Task: estimate the r2SCAN result for a disordered solid solution of Hf1.25Sc3.75Ga3 [No. 193].
Answer: volume 20.5 Å³ per atom